DFT results

zinc-blende AlAs (F-43m) / MACE-MPA-0 (machine-learned potential) / B0: 86 GPa; vs observed: bulk modulus = 77.2 GPa
CoNiCu (P3m1) / MACE-MPA-0 (machine-learned potential) / B0: 172 GPa
Li₄MnVCo₂P₄ (I4̄2m) / SevenNet-l3i5 (machine-learned potential) / B0: 74 GPa
HfZr₅N₄ (Pm) / PET-MAD-S 1.6 (machine-learned potential) / B0: 147 GPa
Hf₂Zr₆C₃N₅ (C2) / PET-MAD-S 1.6 (machine-learned potential) / B0: 209 GPa
Al₅InP₄As₂ (Cm) / MACE-MPA-0 (machine-learned potential) / B0: 87 GPa
TaNbN₂ (P3̄m1) / SevenNet-l3i5 (machine-learned potential) / B0: 322 GPa
HfZrTiN₃ (P3m1) / SevenNet-0 (machine-learned potential) / B0: 270 GPa